Relaxed structures from a DFT study of these cases:
- an O vacancy with 2 N in place of 2 O beside it near the interface of monoclinic HfO2(001) on amorphous SiO2
- an O vacancy near the interface of monoclinic HfO2(001) on amorphous SiO2

They can include metastable forms and reference structures, such as a clean host or a free molecule. Learned potentials proposed many of the starting structures, and made any amorphous part.

A periodic cell (Hf50N2O175Si39), relaxed in r2SCAN:
266
Lattice="11.4649 0 0 0.1224 11.5557 0 0 0 26.6217" pbc="T T T"
O 10.521 1.828 0.093
O 0.551 4.082 0.051
O 2.918 8.655 0.121
O 7.962 8.83 0.087
O 3.483 11.33 0.086
O 1.21 6.736 0.232
O 6.184 4.169 0.289
O 2.812 2.304 0.513
O 9.671 5.306 0.513
O 0.62 9.318 0.55
O 7.488 0.251 0.613
Hf 5.714 11.406 0.659
O 5.482 7.007 0.768
Hf 3.57 6.785 0.975
Hf 10.019 9.025 0.972
Hf 0.808 2.244 1.215
Hf 7.789 4.505 1.228
Hf 9.155 0.797 1.396
Hf 4.76 3.201 1.379
Hf 0.157 5.589 1.582
Hf 2.445 10.12 1.562
O 3.636 4.898 1.747
Hf 6.849 8.004 1.662
O 1.222 0.329 1.773
O 8.339 2.699 1.792
O 5.873 9.741 1.871
O 10.654 7.361 1.992
O 5.508 1.46 2.358
O 7.779 6.184 2.445
O 10.165 10.706 2.399
O 0.946 3.784 2.54
O 3.323 8.372 2.58
O 10.844 1.765 2.737
O 8.641 8.693 2.707
O 6.328 4.04 2.81
O 1.712 6.291 2.816
O 3.891 10.99 2.78
O 3.591 2.876 3.24
O 10.36 5.135 3.231
O 8.179 0.582 3.28
O 1.293 9.769 3.292
O 5.935 7.613 3.494
Hf 0.25 0.028 3.657
Hf 7.179 2.315 3.675
Hf 2.654 4.638 3.692
Hf 9.525 6.995 3.7
Hf 4.873 9.375 3.744
Hf 4.014 1.075 4.027
Hf 10.895 3.372 4.149
Hf 1.807 7.952 4.128
Hf 8.705 10.323 4.089
Hf 6.351 5.712 4.153
O 1.973 0.828 4.399
O 6.688 10.076 4.439
O 8.887 3.068 4.487
O 4.35 5.434 4.451
O 11.256 7.603 4.544
O 5.907 1.347 5.036
O 10.588 10.576 5.047
O 1.347 3.663 5.098
O 8.25 5.958 5.093
O 3.684 8.283 5.152
O 11.187 1.496 5.348
O 4.406 10.757 5.343
O 6.632 3.816 5.374
O 2.094 6.109 5.404
O 8.976 8.422 5.351
O 3.639 2.056 5.922
O 10.531 4.411 5.945
O 1.403 8.978 5.939
O 8.324 11.318 5.928
O 5.984 6.62 6.033
Hf 1.635 1.762 6.285
Hf 8.514 4.088 6.33
Hf 10.879 8.667 6.328
Hf 6.318 11.001 6.284
Hf 3.957 6.404 6.357
Hf 9.94 0.444 6.717
Hf 5.361 2.793 6.711
Hf 3.139 9.699 6.735
Hf 0.805 5.093 6.771
Hf 7.718 7.389 6.758
O 2.134 11.463 7.021
O 8.999 2.262 7.104
O 4.392 4.569 7.106
O 6.733 9.164 7.071
O 11.334 6.887 7.195
O 10.932 10.311 7.649
O 6.274 1.089 7.66
O 1.696 3.383 7.702
O 8.598 5.702 7.727
O 4.025 8.002 7.739
O 4.828 10.58 7.924
O 0.145 1.315 7.986
O 7.058 3.668 7.984
O 2.476 5.961 8.028
O 9.372 8.254 8.008
O 8.865 0.12 8.533
O 2.074 9.372 8.543
O 4.369 2.504 8.565
O 11.181 4.736 8.592
O 6.687 7.097 8.643
Hf 7.963 1.931 8.907
Hf 5.674 8.854 8.922
Hf 1.126 11.155 8.905
Hf 3.384 4.276 8.958
Hf 10.246 6.562 9.017
Hf 4.841 0.663 9.275
Hf 0.236 2.935 9.346
Hf 7.118 5.269 9.402
Hf 2.514 7.59 9.445
Hf 9.382 9.86 9.359
O 2.786 0.392 9.57
O 7.39 9.58 9.726
O 9.712 2.49 9.787
O 5.116 5.002 9.817
O 0.535 7.117 9.881
O 11.262 10.191 10.191
O 6.726 0.902 10.278
O 2.101 3.232 10.283
O 8.976 5.505 10.332
O 4.431 7.828 10.344
O 5.117 10.319 10.518
O 7.38 3.418 10.555
O 2.866 5.656 10.641
O 0.513 1.06 10.709
O 9.693 7.975 10.701
O 4.5 1.6 11.104
O 2.05 8.807 11.127
O 11.325 3.939 11.198
O 8.951 10.999 11.205
Hf 2.52 1.339 11.384
Hf 9.301 3.728 11.433
O 6.738 6.222 11.46
Hf 4.748 5.999 11.619
Hf 6.987 10.446 11.636
Hf 0.098 8.19 11.689
Hf 6.398 2.177 11.943
Hf 3.773 9.598 11.885
Hf 10.721 11.448 11.866
Hf 1.601 4.631 12.048
O 2.659 11.189 12.282
Hf 8.396 7.063 12.391
O 5.19 4.013 12.499
O 7.54 8.804 12.45
O 1.437 6.806 12.557
N 8.522 2.279 12.7
O 10.96 9.755 12.682
O 2.678 2.964 12.807
O 3.992 7.75 12.868
O 6.719 0.43 12.987
O 9.241 4.952 13.026
O 10.461 7.025 13.184
O 5.179 10.363 13.179
O 3.317 5.455 13.316
Si 4.125 3.279 13.538
Si 2.721 6.968 13.533
O 5.024 1.879 13.591
O 0.408 4.708 13.614
N 10.586 0.817 13.893
Si 10.513 5.508 13.895
Si 5.251 0.219 14.074
Si 9.1 1.6 14.077
O 7.961 6.849 14.343
O 1.044 10.163 14.481
O 3.731 0.181 14.775
O 2.279 7.737 14.882
Si 0.21 11.492 15.029
O 3.901 3.614 15.072
O 6.135 0.295 15.459
O 8.293 1.737 15.47
O 10.277 5.19 15.469
Si 1.627 9.075 15.547
O 1.332 0.717 15.748
O 9.25 8.675 15.691
Si 8.175 7.448 15.81
Si 2.913 11.53 16.035
O 10.585 10.943 16.097
Si 6.865 1.448 16.304
O 6.762 7.913 16.413
O 2.721 9.933 16.368
O 5.988 2.833 16.471
Si 4.594 3.707 16.517
O 0.361 8.665 16.451
Si 10.381 9.405 16.564
O 4.724 5.303 16.787
Si 10.083 5.558 17.033
O 8.745 6.456 16.991
O 3.439 0.601 17.376
O 11.406 6.359 17.497
O 3.509 3.19 17.597
O 4.546 7.829 17.67
O 7.154 0.868 17.788
Si 6.086 8.373 17.792
Si 4.104 6.281 17.937
O 6.425 9.938 17.899
O 9.942 4.362 18.148
O 2.501 6.201 18.097
O 9.916 9.464 18.091
Si 3.039 1.835 18.334
O 1.453 1.771 18.633
Si 1.007 6.311 18.704
Si 6.995 11.16 18.787
O 10.781 0.207 19.138
O 6.635 7.702 19.18
O 4.835 5.768 19.288
Si 9.943 10.468 19.351
Si 10.655 4.196 19.627
O 0.604 5.007 19.591
O 0.85 7.645 19.595
O 8.39 10.881 19.59
Si 0.328 1.339 19.718
O 3.872 1.766 19.701
O 5.811 11.39 19.854
O 10.905 2.653 20.003
Si 6.087 6.452 20.045
O 7.304 5.424 20.268
O 10.63 9.577 20.521
O 1.821 9.907 20.479
Si 0.607 8.822 20.646
Si 4.708 0.801 20.677
O 9.742 4.795 20.829
O 1.082 0.815 21.068
O 5.73 1.712 21.522
Si 8.285 4.975 21.477
O 5.485 6.847 21.508
Si 2.138 11.114 21.534
O 3.715 11.517 21.529
O 5.2 4.212 21.989
O 7.715 3.554 22.074
O 0.64 8.28 22.172
Si 6.21 2.996 22.349
Si 5.043 5.717 22.58
O 8.289 6.147 22.627
O 1.668 10.556 23.004
O 3.557 5.859 23.134
Si 0.76 9.258 23.451
O 6.082 2.487 23.892
O 6.026 5.826 23.863
Si 7.428 6.591 23.95
O 10.776 9.735 23.965
O 7.162 8.161 24.217
O 10.192 0.662 24.308
O 11.25 2.977 24.413
O 1.745 4.649 24.369
O 8.302 10.42 24.489
O 3.56 1.443 24.585
Si 3.242 5.182 24.581
O 10.759 5.51 24.748
O 1.387 8.396 24.653
Si 9.838 10.739 24.792
Si 4.839 2.441 24.9
O 4.176 3.902 24.951
Si 0.358 4.348 25.06
Si 11.124 1.596 25.195
O 8.195 6.023 25.265
Si 7.3 9.403 25.269
O 1.161 1.071 25.667
O 3.465 6.227 25.733
O 5.968 10.188 25.699
Si 9.725 6.221 25.762
Si 2.793 1.101 25.975
O 10.179 7.728 26.005
Si 1.417 8.223 26.241
O 5.253 1.832 26.366
O 10.004 10.758 26.412

A periodic cell (Hf50N2O175Si39), relaxed in r2SCAN:
266
Lattice="11.4649 0 0 0.1224 11.5557 0 0 0 26.6217" pbc="T T T"
O 0.541 4.078 0.049
O 10.501 1.829 0.099
O 2.888 8.642 0.086
O 7.946 8.836 0.119
O 3.461 11.32 0.09
O 1.182 6.73 0.203
O 6.164 4.168 0.322
O 2.79 2.296 0.511
O 9.651 5.291 0.534
O 0.596 9.307 0.508
O 7.458 0.246 0.634
O 5.47 7.019 0.745
Hf 5.682 11.4 0.704
Hf 3.562 6.782 0.95
Hf 10.005 9.012 0.979
Hf 0.789 2.232 1.219
Hf 7.775 4.485 1.26
Hf 9.133 0.781 1.404
Hf 4.738 3.189 1.396
Hf 2.417 10.095 1.549
Hf 0.146 5.582 1.585
Hf 6.835 7.979 1.686
O 1.202 0.311 1.772
O 8.319 2.678 1.816
O 3.631 4.904 1.759
O 5.873 9.721 1.899
O 10.642 7.351 2.005
O 5.486 1.442 2.372
O 10.142 10.684 2.4
O 0.925 3.771 2.539
O 7.76 6.16 2.476
O 3.301 8.351 2.566
O 10.823 1.745 2.732
O 8.626 8.663 2.73
O 1.688 6.269 2.826
O 3.877 10.963 2.771
O 6.313 4.011 2.85
O 3.551 2.848 3.226
O 10.34 5.114 3.234
O 8.159 0.553 3.297
O 1.26 9.734 3.27
O 5.891 7.566 3.499
Hf 0.222 0 3.65
Hf 7.165 2.287 3.707
Hf 2.636 4.617 3.701
Hf 9.508 6.966 3.72
Hf 4.848 9.344 3.754
Hf 3.996 1.051 4.029
Hf 1.788 7.932 4.134
Hf 8.676 10.291 4.104
Hf 10.869 3.35 4.152
Hf 6.335 5.682 4.194
O 1.955 0.779 4.404
O 8.867 3.048 4.509
O 4.34 5.364 4.501
O 6.665 10.019 4.464
O 11.243 7.556 4.566
O 5.885 1.307 5.045
O 10.56 10.546 5.047
O 1.321 3.637 5.093
O 8.239 5.922 5.131
O 3.664 8.243 5.166
O 11.159 1.461 5.318
O 6.625 3.777 5.441
O 2.087 6.082 5.422
O 8.961 8.378 5.381
O 4.386 10.722 5.351
O 3.617 2.06 5.894
O 1.376 8.983 5.919
O 8.291 11.267 5.944
O 10.512 4.369 5.965
O 5.972 6.592 6.064
Hf 1.609 1.73 6.266
Hf 10.862 8.626 6.345
Hf 6.291 10.946 6.311
Hf 8.502 4.043 6.382
Hf 3.947 6.344 6.396
Hf 9.915 0.412 6.706
Hf 5.332 2.729 6.741
Hf 0.787 5.074 6.781
Hf 7.722 7.329 6.805
Hf 3.12 9.647 6.751
O 8.93 2.199 7.109
O 6.72 9.1 7.111
O 2.179 11.453 7.05
O 4.418 4.536 7.184
O 11.34 6.87 7.228
O 6.219 1.029 7.673
O 1.682 3.355 7.697
O 10.895 10.275 7.653
O 8.59 5.639 7.787
O 4.019 7.948 7.778
O 0.123 1.297 7.891
O 4.79 10.505 7.939
O 9.365 8.195 8.041
O 7.043 3.595 8.117
O 2.469 5.908 8.059
O 8.861 0.082 8.541
O 4.259 2.401 8.533
O 2.018 9.294 8.516
O 11.18 4.728 8.588
O 6.672 6.999 8.713
Hf 7.94 1.843 8.946
Hf 5.677 8.787 8.947
Hf 1.099 11.123 8.876
Hf 3.356 4.203 9.002
Hf 10.252 6.522 9.073
Hf 4.678 0.576 9.296
Hf 0.238 2.902 9.299
Hf 9.42 9.822 9.39
Hf 7.129 5.198 9.511
Hf 2.498 7.557 9.468
O 2.704 0.205 9.722
O 9.672 2.535 9.743
O 7.41 9.532 9.714
O 0.544 7.105 9.936
O 5.119 4.807 9.956
O 11.297 10.132 10.223
O 6.577 0.843 10.271
O 2.061 3.171 10.302
O 0.426 1.032 10.45
O 8.984 5.457 10.433
O 4.451 7.709 10.406
O 5.151 10.213 10.51
O 2.852 5.619 10.661
O 9.702 7.96 10.719
O 7.414 3.289 10.807
O 4.314 1.663 11.061
O 11.334 3.971 11.143
O 2.131 8.835 11.142
O 8.951 10.982 11.166
O 6.707 6.115 11.53
Hf 2.223 1.206 11.603
Hf 9.423 3.577 11.552
Hf 7.085 10.434 11.566
Hf 4.712 5.957 11.655
Hf 0.115 8.255 11.74
Hf 6.028 2.174 11.797
Hf 10.692 0.022 11.853
Hf 3.862 9.488 11.919
Hf 1.582 4.618 12.056
Hf 8.417 7.009 12.337
O 7.508 8.728 12.33
O 3.201 11.196 12.385
O 1.463 6.867 12.643
O 5.151 3.855 12.675
O 10.922 9.791 12.712
N 9.649 1.868 12.754
O 2.601 2.954 12.821
N 0.771 0.675 13.035
O 7.18 0.939 13.007
O 4.024 7.737 13.04
O 9.178 4.802 13.147
O 10.442 6.919 13.091
O 5.588 10.559 13.101
O 3.321 5.41 13.31
O 4.737 1.588 13.647
Si 4.007 3.112 13.611
O 0.378 4.679 13.608
Si 2.739 6.905 13.637
Si 8.469 1.518 13.793
Si 10.483 5.463 13.923
Si 5.049 0.047 14.263
O 8.097 6.956 14.34
O 1.616 9.826 14.268
Si 0.883 11.341 14.424
O 10.817 11.079 15.05
O 3.798 3.484 15.125
O 2.32 7.419 15.117
O 3.991 10.956 15.117
O 8.193 1.812 15.348
O 6.164 0.298 15.411
O 10.357 5.321 15.534
O 8.966 9.171 15.511
Si 1.613 8.822 15.55
O 1.573 0.421 15.716
Si 8.251 7.71 15.738
O 11.521 8.672 15.951
Si 10.363 9.822 15.983
Si 6.848 1.445 16.29
Si 2.933 11.123 16.318
O 5.968 2.8 16.449
O 6.796 7.887 16.404
Si 4.559 3.626 16.527
O 4.754 5.209 16.744
O 2.435 9.616 16.718
O 9.077 6.955 16.947
Si 10.257 5.859 17.055
O 0.186 6.544 17.513
O 10.211 10.364 17.487
O 3.471 0.363 17.555
O 3.533 3.03 17.606
O 4.593 7.756 17.646
O 7.173 0.843 17.749
Si 6.109 8.351 17.773
Si 4.215 6.198 17.916
O 6.336 9.941 17.852
O 2.642 6.03 18.128
O 9.999 4.725 18.229
Si 3.089 1.701 18.398
O 1.511 1.683 18.699
Si 1.208 6.393 18.748
Si 7.022 11.109 18.736
Si 10.058 10.611 19.062
O 5.012 5.69 19.227
O 6.675 7.731 19.179
O 8.463 10.721 19.379
O 10.733 0.397 19.455
O 1.321 7.754 19.591
O 3.973 1.727 19.732
Si 10.717 4.409 19.684
O 0.659 5.214 19.709
Si 0.388 1.482 19.854
O 10.74 9.403 19.905
O 5.932 11.37 19.896
O 11.036 2.861 19.971
Si 6.166 6.462 20.046
O 7.406 5.483 20.32
Si 0.723 8.941 20.482
O 1.81 10.155 20.455
Si 4.818 0.783 20.721
O 9.813 4.879 20.945
O 1.18 1.026 21.217
O 5.85 1.71 21.535
O 5.474 6.835 21.476
Si 8.341 5.031 21.561
Si 2.186 11.256 21.602
O 3.795 11.551 21.593
O 5.232 4.2 21.972
O 0.552 8.485 22.033
O 7.759 3.607 22.142
Si 6.259 3.012 22.378
Si 5.041 5.705 22.555
O 8.305 6.202 22.705
O 1.695 10.616 23.031
O 3.549 5.83 23.1
Si 0.739 9.324 23.405
O 6.078 2.499 23.914
O 6.006 5.826 23.85
Si 7.395 6.604 24.004
O 10.762 9.786 23.95
O 10.142 0.684 24.325
O 7.11 8.165 24.269
O 11.249 2.973 24.41
O 1.711 4.683 24.356
O 8.274 10.412 24.508
O 3.551 1.431 24.589
Si 3.223 5.177 24.558
O 1.338 8.396 24.587
O 10.706 5.487 24.757
Si 9.807 10.754 24.804
Si 4.823 2.437 24.911
O 4.144 3.892 24.938
Si 0.337 4.351 25.061
Si 11.103 1.599 25.201
O 8.143 6.019 25.323
Si 7.272 9.412 25.31
O 1.139 1.059 25.664
O 3.456 6.227 25.705
O 5.94 10.195 25.734
Si 9.689 6.205 25.783
Si 2.773 1.09 25.976
O 10.145 7.715 26.007
Si 1.388 8.212 26.188
O 5.232 1.833 26.38
O 9.98 10.758 26.422

A periodic cell (Hf50N2O175Si39, charge +1, net moment 1 μB), relaxed in r2SCAN:
266
Lattice="11.4649 0 0 0.1224 11.5557 0 0 0 26.6217" pbc="T T T"
O 0.534 4.079 0.038
O 10.492 1.832 0.089
O 2.885 8.645 0.075
O 7.942 8.845 0.113
O 3.452 11.323 0.084
O 1.181 6.732 0.2
O 6.15 4.169 0.318
O 2.785 2.298 0.507
O 9.648 5.291 0.533
O 0.592 9.309 0.5
O 7.451 0.253 0.625
O 5.472 7.02 0.73
Hf 5.677 11.403 0.685
Hf 3.564 6.785 0.925
Hf 10.001 9.015 0.966
Hf 0.782 2.236 1.203
Hf 7.765 4.49 1.246
Hf 9.128 0.785 1.389
Hf 4.725 3.191 1.385
Hf 2.409 10.099 1.534
Hf 0.139 5.584 1.57
Hf 6.831 7.986 1.671
O 1.191 0.313 1.764
O 8.31 2.683 1.812
O 3.622 4.911 1.754
O 5.865 9.726 1.892
O 10.637 7.355 2.001
O 5.478 1.45 2.371
O 10.135 10.69 2.394
O 0.917 3.775 2.529
O 7.754 6.165 2.468
O 3.293 8.355 2.557
O 10.816 1.751 2.726
O 8.62 8.667 2.724
O 6.307 4.019 2.846
O 1.673 6.273 2.826
O 3.865 10.968 2.767
O 3.542 2.852 3.221
O 10.33 5.116 3.228
O 8.149 0.555 3.287
O 1.252 9.738 3.264
O 5.882 7.569 3.488
Hf 0.215 0.003 3.635
Hf 7.158 2.289 3.69
Hf 2.629 4.622 3.684
Hf 9.501 6.967 3.705
Hf 4.84 9.347 3.736
Hf 3.99 1.055 4.014
Hf 10.86 3.354 4.134
Hf 1.778 7.936 4.115
Hf 8.671 10.296 4.087
Hf 6.329 5.689 4.177
O 1.947 0.788 4.397
O 8.858 3.047 4.51
O 4.332 5.37 4.495
O 6.659 10.02 4.46
O 11.234 7.559 4.563
O 5.878 1.311 5.042
O 10.551 10.547 5.04
O 1.31 3.641 5.086
O 8.228 5.925 5.127
O 3.654 8.245 5.157
O 11.149 1.464 5.318
O 4.377 10.724 5.343
O 6.617 3.784 5.443
O 2.076 6.085 5.416
O 8.951 8.381 5.379
O 3.61 2.064 5.895
O 1.368 8.983 5.914
O 8.284 11.28 5.935
O 10.502 4.38 5.956
O 5.962 6.608 6.055
Hf 1.602 1.739 6.248
Hf 10.856 8.63 6.328
Hf 6.287 10.953 6.29
Hf 8.497 4.048 6.367
Hf 3.94 6.355 6.373
Hf 9.907 0.415 6.69
Hf 5.325 2.738 6.725
Hf 3.111 9.654 6.728
Hf 0.778 5.079 6.758
Hf 7.71 7.335 6.787
O 2.158 11.454 7.035
O 8.933 2.208 7.118
O 6.718 9.112 7.115
O 4.412 4.547 7.176
O 11.328 6.874 7.23
O 10.883 10.281 7.644
O 6.215 1.038 7.67
O 1.675 3.367 7.687
O 8.578 5.651 7.785
O 4.007 7.959 7.772
O 0.116 1.302 7.901
O 4.782 10.516 7.929
O 9.352 8.2 8.042
O 7.042 3.603 8.127
O 2.457 5.92 8.05
O 8.839 0.078 8.539
O 4.267 2.421 8.537
O 2.01 9.307 8.513
O 11.161 4.725 8.577
O 6.659 7.01 8.712
Hf 7.938 1.849 8.936
Hf 5.66 8.794 8.931
Hf 1.094 11.129 8.854
Hf 3.356 4.221 8.978
Hf 10.238 6.519 9.058
Hf 4.693 0.585 9.262
Hf 0.229 2.914 9.278
Hf 2.487 7.559 9.443
Hf 9.395 9.819 9.361
Hf 7.129 5.211 9.5
O 2.704 0.252 9.681
O 7.386 9.547 9.732
O 9.678 2.506 9.763
O 0.528 7.1 9.939
O 5.115 4.822 9.954
O 11.263 10.15 10.201
O 6.567 0.858 10.276
O 2.058 3.184 10.283
O 8.987 5.439 10.429
O 4.426 7.735 10.404
O 0.444 1.034 10.488
O 5.114 10.232 10.507
O 2.845 5.637 10.65
O 9.68 7.971 10.73
O 7.425 3.293 10.828
O 4.301 1.648 11.06
O 11.336 3.984 11.133
O 2.096 8.832 11.129
O 8.939 10.989 11.184
Hf 2.268 1.285 11.517
Hf 9.434 3.579 11.545
O 6.701 6.147 11.522
Hf 4.705 5.978 11.637
Hf 7.053 10.452 11.561
Hf 0.098 8.229 11.728
Hf 6.021 2.2 11.798
Hf 10.782 11.538 11.81
Hf 3.808 9.513 11.897
Hf 1.568 4.659 12.049
Hf 8.387 7.035 12.352
O 7.485 8.768 12.367
O 2.967 11.186 12.365
O 5.134 3.889 12.65
O 1.45 6.876 12.65
O 11.001 9.815 12.713
N 9.745 1.817 12.787
O 2.589 2.994 12.805
O 7.215 1.025 13.001
O 3.991 7.796 13.035
N 0.786 0.704 13.12
O 10.42 6.912 13.09
O 5.497 10.661 13.055
O 9.172 4.77 13.154
O 3.327 5.447 13.306
O 4.718 1.64 13.634
Si 3.991 3.171 13.607
O 0.371 4.689 13.603
Si 2.731 6.935 13.642
Si 8.521 1.527 13.812
Si 10.465 5.454 13.93
Si 5.022 0.115 14.271
O 8.078 6.939 14.343
O 1.598 9.867 14.329
Si 0.846 11.338 14.55
O 3.784 3.52 15.124
O 2.31 7.445 15.121
O 3.942 11.065 15.119
O 10.768 11.088 15.085
O 6.172 0.326 15.383
O 8.224 1.813 15.361
O 10.336 5.297 15.535
O 8.976 9.14 15.488
Si 1.624 8.841 15.602
Si 8.246 7.691 15.746
O 1.518 0.424 15.831
O 11.536 8.712 16.02
Si 10.332 9.814 16.026
Si 6.855 1.466 16.285
O 5.975 2.825 16.409
O 6.798 7.887 16.414
Si 2.935 11.155 16.376
Si 4.567 3.654 16.522
O 4.757 5.237 16.735
O 2.485 9.626 16.743
O 9.085 6.945 16.945
Si 10.258 5.84 17.06
O 0.203 6.511 17.481
O 10.127 10.359 17.512
O 3.485 0.391 17.6
O 3.558 3.048 17.608
O 7.156 0.862 17.742
O 4.604 7.776 17.661
Si 6.123 8.361 17.79
Si 4.227 6.216 17.925
O 6.367 9.95 17.852
O 2.654 6.053 18.141
O 9.996 4.722 18.242
Si 3.102 1.743 18.431
O 1.52 1.73 18.711
Si 1.206 6.397 18.74
Si 7.011 11.135 18.746
Si 10.033 10.642 19.091
O 5.035 5.692 19.22
O 6.691 7.739 19.191
O 10.748 0.419 19.418
O 8.445 10.785 19.423
O 1.274 7.777 19.556
Si 10.72 4.419 19.701
O 0.663 5.223 19.707
O 3.972 1.78 19.77
Si 0.391 1.501 19.858
O 10.717 9.437 19.931
O 5.892 11.389 19.875
O 11.032 2.872 19.993
Si 6.181 6.464 20.052
O 7.42 5.485 20.328
Si 0.705 8.953 20.479
O 1.802 10.158 20.451
Si 4.809 0.801 20.737
O 9.824 4.898 20.961
O 1.171 1.026 21.218
O 5.478 6.832 21.476
O 3.662 0.003 21.593
O 5.865 1.697 21.554
Si 8.349 5.034 21.573
Si 2.178 11.256 21.602
O 5.243 4.194 21.966
O 0.548 8.48 22.026
O 7.77 3.605 22.148
Si 6.271 3.01 22.384
Si 5.041 5.698 22.55
O 8.302 6.2 22.72
O 1.686 10.613 23.029
O 3.545 5.816 23.083
Si 0.731 9.319 23.398
O 6.082 2.509 23.923
O 5.995 5.822 23.853
O 10.755 9.779 23.947
Si 7.382 6.6 24.012
O 10.139 0.682 24.314
O 1.7 4.689 24.346
O 7.1 8.163 24.27
O 11.24 2.975 24.399
Si 3.214 5.175 24.543
O 8.268 10.415 24.5
O 3.549 1.429 24.582
O 1.332 8.389 24.579
O 10.691 5.487 24.75
Si 9.802 10.754 24.794
Si 4.818 2.439 24.905
O 4.13 3.89 24.94
Si 0.326 4.353 25.048
Si 11.095 1.602 25.189
O 8.126 6.019 25.338
Si 7.266 9.414 25.299
O 1.133 1.069 25.661
O 3.451 6.23 25.688
O 5.933 10.196 25.726
Si 9.678 6.204 25.779
Si 2.767 1.093 25.966
O 10.138 7.713 26.005
Si 1.384 8.212 26.178
O 5.222 1.833 26.377
O 9.973 10.762 26.415
